tungstenite (WS<sub>2</sub>) [P6<sub>3</sub>/mmc], Si on the S site (Si<sub>S</sub>) | r2SCAN+rVV10 | d<sub>min</sub>(Si–W), q = -1: 2.46 Å | off-centre displacement of the Si atom at charge -1: 0.09 Å